Calculated properties

Q: What does LDA+SOC give for Hf3SSe4Te (space group P3m1)?
A: The calculated band gap is 0.00 eV.

Q: What does SCAN give for L11 PtCu (biaxial ε∥ = +1.5%, (11-20) plane)?
A: The calculated band gap is 0.00 eV.

Task: estimate the WC result for NaTaN2 (space group R-3m, #166) (under an applied pressure of 7.5 GPa).
Answer: calculated band gap 1.19 eV

Task: estimate the r²SCANh result for ordered AlP0.5As0.5 (space group P-4m2, #115) (+2.4% strain applied along the [001] axis).
Answer: calculated band gap 1.95 eV

Q: What does r2SCAN meta-GGA give for Ni2AgZn (space group P4/mmm, #123)?
A: The calculated band gap is 0.00 eV.

Task: estimate the HSE06 hybrid DFT result for wurtzite CdSe (space group P63mc, #186).
Answer: calculated band gap 1.57 eV
Experimentally, CdSe (P63mc) has a band gap of 1.74 eV (300 K).

Q: What does AM05 give for HfAuAl (space group F-43m, #216)?
A: The calculated band gap is 0.61 eV.

Task: estimate the HSE03 result for TaTiMo10 (space group C2/m, #12).
Answer: calculated band gap 0.00 eV

Task: estimate the DD-r²SCANH result for rhombohedral KNbO3 (space group R3m, #160).
Answer: calculated band gap 4.19 eV

Task: estimate the HSE06 hybrid DFT result for CaMgAl4 (space group F-43m, #216).
Answer: calculated band gap 0.00 eV

Q: What does HSE06 hybrid DFT give for Ti6Nb4CoPd (space group I4/mmm, #139) (biaxial ε∥ = +0.5%, (110) plane)?
A: The calculated band gap is 0.00 eV.

Q: What does optB88-vdW give for Sc2ZrIn (space group P4/mmm, #123)?
A: The calculated band gap is 0.00 eV.

Q: What does HSE06 hybrid DFT give for ScLi2Sb (space group P4/mmm, #123)?
A: The calculated band gap is 0.00 eV.

Task: estimate the DFT-LDA result for RhPtGe (space group F-43m, #216).
Answer: calculated band gap 0.00 eV

Task: estimate the HSE06 hybrid DFT result for Sc3RhIn3Si2 (space group P-62m).
Answer: calculated band gap 0.00 eV

Task: estimate the HSE06 hybrid DFT result for MgZn5Te6 (space group P3m1, #156) (biaxial ε∥ = +1.6%, (10-10) plane).
Answer: calculated band gap 2.07 eV

Task: estimate the PBE0-1/3 result for AsPO2F6 (space group P-1) (at 8 GPa).
Answer: calculated band gap 9.22 eV

Task: estimate the vdW-DF-C09 result for FeSeS (space group Pmn21).
Answer: calculated band gap 0.47 eV

Task: estimate the WC result for B2 NiAl ([110], [001] shear strain component = +3%).
Answer: calculated band gap 0.00 eV
As measured, unstrained NiAl (CsCl structure, Pm-3m) has a band gap of 0 eV (metallic, no gap).

Q: What does r2SCAN meta-GGA give for NbRu3 (space group Pm-3m) (on the lattice of NbNi3)?
A: The calculated band gap is 0.00 eV.
As measured, unstrained NbRu3 (phase not stated) has a band gap of 0 eV (a metal, no gap).

Q: What does r²SCAN+rVV10 give for Pt3Au (space group P-6m2, #187)?
A: The calculated band gap is 0.00 eV.

Q: What does HSE06 hybrid DFT give for CuNi4Zn5 (space group P4/mmm, #123)?
A: The calculated band gap is 0.00 eV.

Task: estimate the HSEsol result for PtSeBr2 (space group P21/m, #11).
Answer: calculated band gap 1.89 eV

Task: estimate the HSE06 hybrid DFT result for Ta2TiGeSi5 (space group C2, #5).
Answer: calculated band gap 0.00 eV

Task: estimate the r2SCAN meta-GGA result for ordered Cd0.5Zn0.5Te (space group P3m1, #156).
Answer: calculated band gap 1.22 eV

Q: What does HSE06 hybrid DFT give for CoPt2Al4 (space group R-3m, #166)?
A: The calculated band gap is 0.00 eV.

Task: estimate the HSE06 hybrid DFT result for HfRh2Fe (space group P4/mmm, #123) (remark: not the ground state).
Answer: calculated band gap 0.00 eV

Q: What does TM give for cubic AlN (space group F-43m, #216) (-3% strain applied along the [110] axis)?
A: The calculated band gap is 3.05 eV.
In the lab, unstrained AlN (zincblende, F-43m) shows a band gap of 5.4 eV (0 K).

Q: What does SCAN give for NbRu2 (space group Fd-3m, #227)?
A: The calculated band gap is 0.00 eV.

Q: What does GLLB-SC give for Sr5MgS6 (space group C2/m, #12) (-2.4% strain applied along the [010] axis)?
A: The calculated band gap is 4.84 eV.

Q: What does DFT-LDA give for Sn4S2SeTe (space group R3m)?
A: The calculated band gap is 0.00 eV.

Task: estimate the DFT (PBEsol) result for Ca2Pd3Cu (space group R-3m).
Answer: calculated band gap 0.00 eV